adsorbate-free CoSi2(111) cut to expose an intact Si-Co-Si sandwich layer, O atom (bonded to C, and to Si of the surface) of intact adsorbed HCOOH, areal coverage of 0.91 per square nanometer
functional: r2SCAN ΔSCF on r2SCAN+rVV10 geometries
remark: not checked against measurements; at best metastable, as a reacted form is lower
core-level O 1s binding-energy shift (relative to O bonded to C in gaseous HCOOH, after adding the adsorbate-free surface's work function): -0.46 eV
initial-state part of the O 1s shift (relative to O bonded to C in gaseous HCOOH, after adding the adsorbate-free surface's work function): 3.11 eV
final-state (screening) part of the O 1s shift (relative to O bonded to C in gaseous HCOOH, after adding the adsorbate-free surface's work function): -3.57 eV

InGaZnO4 in a low-density amorphous state at 5.24 g/cm³, O atom (neighbours Zn at 1.95 Å (which has 4 O), Zn at 1.96 Å (3 O), Zn at 2.05 Å (3 O), In at 2.13 Å (5 O); 3.35 Å from the defect) at an O vacancy (charge 0; the missing O was bonded to 1 In and 2 Zn; nearest metals Zn at 1.6 Å, In at 1.8 Å, Zn at 2.1 Å, Zn at 3.8 Å and In at 4.0 Å)
functional: r2SCAN ΔSCF
remark: not checked against measurements; a learned potential made the glass
core-level O 1s binding-energy shift (relative to its element's mean in the defect-free film): 0.13 eV

Si(100)-(2×1) with one OH and one H coadsorbed on each dimer in a non-alternating arrangement along the row, O atom (in C3H6O2; bonded to H and C) of reacted EtCOOH (inserted into a surface Si-Si bond), areal coverage of 0.85 per square nanometer
functional: r2SCAN ΔSCF on r2SCAN+rVV10 geometries
remark: not checked against measurements; other products may be lower
core-level O 1s binding-energy shift (relative to O bonded to H and C in gaseous EtCOOH): -2.83 eV
initial-state part of the O 1s shift (relative to O bonded to H and C in gaseous EtCOOH): -0.39 eV
final-state (screening) part of the O 1s shift (relative to O bonded to H and C in gaseous EtCOOH): -2.44 eV

Al2O3/Si(001), O atom (bonded to 3 Al at 1.76 to 1.85 Å; 6.7 Å into the amorphous Al2O3 from the interface) in a stack
functional: r2SCAN ΔSCF on HSE06 geometries
remark: atoms' shifts narrowly missed their lab check; one small model of the interface
core-level O 1s binding-energy shift (relative to the mean line inside the amorphous Al2O3): 0.16 eV

amorphous mixed oxide of indium, gallium and zinc in the atomic proportions 5:1:6, O atom (neighbours Zn at 2.00 Å (which has 4 O), In at 2.10 Å (5 O), In at 2.11 Å (6 O), Zn at 2.13 Å (4 O); 2.59 Å from the defect) at an O vacancy (charge 0; the missing O was bonded to 2 In and 2 Zn; nearest metals In at 1.4 Å, Zn at 2.2 Å, Zn at 2.6 Å, Zn at 2.6 Å and In at 2.7 Å)
functional: HSE06 ΔSCF on r2SCAN geometries
remark: not checked against measurements; a learned potential made the glass
core-level O 1s binding-energy shift (relative to its element's mean in the defect-free film): 0.30 eV

a-HfO2/a-Al2O3 stack, O atom (bonded to 1 Al at 1.78 Å and 3 Hf at 2.02 to 2.76 Å; 2.2 Å from the defect's centre; 0.5 Å into the amorphous HfO2 from the interface) at an O vacancy (charge 0; 1.7 Å into the amorphous HfO2 from the interface) in a stack
functional: HSE06 ΔSCF
remark: atoms' shifts narrowly missed their lab check; one small model of the interface
core-level O 1s binding-energy shift (relative to the mean line inside the amorphous HfO2 without the defect): 0.61 eV

cubic Y2O3 [#206], Ge_{Y}, charge -1, on the Y site with 6 O at 2.28 Å, atom: O with 3 Y at 2.15 to 2.26 Å, 2.9 Å from the defect
functional: r2SCAN ΔSCF
remark: such values missed their lab check
core-level O 1s binding-energy shift (relative to the perfect crystal): -1.05 eV
initial-state part of the O 1s shift (relative to the perfect crystal): -0.89 eV
final-state (screening) part of the O 1s shift (relative to the perfect crystal): -0.16 eV

amorphous In-Ga-Zn oxide (In:Ga:Zn = 4:2:3), O atom (of a hydroxyl; neighbours In at 2.08 Å (which has 6 O), In at 2.20 Å (5 O); H at 0.971 Å; 0.97 Å from the defect) at interstitial H (charge +1; as a hydroxyl; nearest metals Ga at 2.4 Å, Zn at 2.5 Å, In at 2.5 Å, Zn at 2.7 Å and In at 2.7 Å)
functional: LAK ΔSCF on r2SCAN geometries
remark: a learned potential made the glass; without the cell's charged background, about 0.2 eV higher per unit of positive charge
core-level O 1s binding-energy shift (relative to its element's mean in the defect-free film): 1.65 eV

hydroxylated monoclinic HfO2(-111), with 2.3 terminal OH and 2.3 bridging OH per nm², O atom (in C7H12HfNO; bonded to H and Hf, and to Hf of the surface) of the adsorbed product of the step O-Hf(C5H5)(NMe2)2* + H2O → O-Hf(C5H5)(NMe2)(OH)* + HNMe2 (earlier: HfCp(NMe2)3 binds at O-H and loses NMe2 as HNMe2), coverage 0.76 per nm²
functional: PBEsol ΔSCF on r2SCAN+rVV10 geometries
remark: not checked against measurements; the product may have lower forms
core-level O 1s binding-energy shift (relative to O bonded to 2 H in gaseous H2O): -2.60 eV

TiN(001)/m-HfO2(010)/TiN(001) stack, O atom (bonded to 1 Hf at 1.94 Å, 1 Ti at 2.00 Å and 1 Y at 2.10 Å; bonded to the added Y; 1.9 Å into the monoclinic HfO2(010) from the electrode's outer plane) at Y on Hf's site (2.8 Å into the monoclinic HfO2(010) from the electrode's outer plane) in a stack
functional: LAK ΔSCF on r2SCAN geometries
remark: atoms' shifts narrowly missed their lab check; one small model of the interface; the stack has a lower, rebuilt form; the shift's zero is unsure by a few tenths of an eV
core-level O 1s binding-energy shift (relative to the mean line 3 to 5.5 Å from the metal in the monoclinic HfO2(010) without the defect): -0.90 eV

Al2O3 on (0001)-oriented Al0.25Ga0.75N, O atom (bonded to 3 Al at 1.75 to 1.89 Å; 5.3 Å from the defect's centre; 3.4 Å into the amorphous Al2O3 from the interface at the Ga face (0001) of Al0.25Ga0.75N) at an O vacancy (charge +1; spin moment 1 μB; 4.8 Å into the amorphous Al2O3 from the interface at the Ga face (0001) of Al0.25Ga0.75N) in a stack
functional: r2SCAN ΔSCF on HSE06 geometries
remark: atoms' shifts narrowly missed their lab check; one small model of the interface; the glass has partly ordered; the mean of any spin-split line; atoms move off their sites
core-level O 1s binding-energy shift (relative to the same atom without the defect): 0.59 eV

amorphous InGaO_x (In/Ga = 3/1), O atom (neighbours Ga at 1.92 Å (which has 4 O), In at 2.07 Å (5 O), In at 2.24 Å (6 O)), non-defective cell, melt-quench realization 3
functional: LAK ΔSCF on r2SCAN geometries
remark: not checked against measurements; a learned potential made the glass
core-level O 1s binding-energy shift (relative to its element's mean in the defect-free film): 0.43 eV